| compound | symmetry | case | method | remark | result |
|---|---|---|---|---|---|
| CuInSn | - | (101)-cut slab, ~11 Å slab cut parallel to {111} of the cubic parent structure, with Pd occupying the outermost In sites | HSE06 | - | theoretical band gap 0.00 eV |
| Ti3SiO8 | Cm | neutral O vacancy (site 6 of 8), 36-atom cell, from the pure elements | vdW-DF-C09 | doubtful: it includes the strain energy of another functional's geometry | formation energy 5.69 eV |
| Mg₄CuZn | I422 | (100) face, slab thickness = 9.8 Å | optB88-vdW | doubtful: it includes the strain energy of another functional's geometry | surface energy 0.93 J/m2 |
| Pt₇Cu₄ | P1̄ | (010) face, slab thickness = 4.6 Å | HSE06 | doubtful: it includes the strain energy of another functional's geometry | surface energy 2.00 J/m2 |